DFT results

Within HSE06, Al2 Ca2 Ge2 Te1 [R-3m] is found to have a theoretical minimum direct energy gap of 0.59 eV and a theoretical energy gap including spin-orbit interaction of 0.12 eV.